First-principles data

NaMgSiF7 (Imma) by r²SCAN -> crystal density 2.73 g/cm³, energy above the convex hull of competing phases 24 meV atom⁻¹, energy of cohesion 4.86 eV atom⁻¹
Pt₂IrO₆ (platinum iridium oxide) (Pnnm) by r²SCAN -> crystal density 11.68 g/cm³, energy of cohesion 4.66 eV atom⁻¹, D(EF) 0.135 per eV per atom
Cu6InP3 (R3m) by r2SCAN+rVV10 -> crystal density 6.62 g/cm³, energy above the convex hull of competing phases 107 meV atom⁻¹, energy of cohesion 3.84 eV atom⁻¹, D(EF) 0.16 per eV per atom
Sc₂Te₂Se (Fdd2) by r2SCAN+rVV10 -> crystal density 5.06 g/cm³, energy above the convex hull of competing phases 17 meV atom⁻¹, energy of cohesion 4.83 eV atom⁻¹
AgNbO3 (C2/c) by r²SCAN -> crystal density 5.24 g/cm³, energy above the convex hull of competing phases 117 meV atom⁻¹, energy of cohesion 5.54 eV atom⁻¹ [experimental value: AgNbO3 (phase not stated): density = 6.8 g/cm³ (theoretical (X-ray) density)]
Li₅AsO (P2₁/m) by r2SCAN+rVV10 -> crystal density 2.45 g/cm³, energy above the convex hull of competing phases 29 meV atom⁻¹, energy of cohesion 3.30 eV atom⁻¹
Hf₅Ni₇Cu₅Al₃ intermetallic (R3m) by GGA-PBEsol -> crystal density 10.37 g/cm³, energy above the convex hull of competing phases 55 meV atom⁻¹, D(EF) 0.55 per eV per atom
Cu3ZrO4 (C2/c) by r²SCAN -> crystal density 5.68 g/cm³, energy above the convex hull of competing phases 123 meV atom⁻¹, energy of cohesion 5.26 eV atom⁻¹
InSn₃Sb (indium tin antimonide) (C2/m) by r²SCAN -> crystal density 5.53 g/cm³, energy above the convex hull of competing phases 57 meV atom⁻¹, energy of cohesion 2.99 eV atom⁻¹, D(EF) 0.01 per eV per atom
Mn₂Hf₃MoN₃ (manganese hafnium molybdenum nitride) (P4/mmm) by r²SCAN -> crystal density 11.67 g/cm³, energy above the convex hull of competing phases 83 meV atom⁻¹, energy of cohesion 6.27 eV atom⁻¹, D(EF) 0.48 per eV per atom
Ba4Zn3Fe2Si3O16 (P21) by r²SCAN -> crystal density 4.73 g/cm³, energy above the convex hull of competing phases 18 meV atom⁻¹, energy of cohesion 5.54 eV atom⁻¹
TaCo₃CuAs₄ (tantalum cobalt copper arsenide) (Pm) by r2SCAN+rVV10 -> crystal density 9.44 g/cm³, energy above the convex hull of competing phases 90 meV atom⁻¹, energy of cohesion 4.63 eV atom⁻¹, D(EF) 0.38 per eV per atom